CrMoB (space group Pmma) by r²SCAN → formation energy from the elements -0.30 eV per atom
ZnBa2PN (space group P2_1/m) by r2SCAN+rVV10 → formation energy from the elements -0.94 eV per atom